{"compound": "B1 zinc oxide", "expt.": "ZnO (P63mc): band gap = 3.2 eV (300 K)", "method": "PBE+D3(BJ)", "calculated smallest direct gap [eV]": 2.116}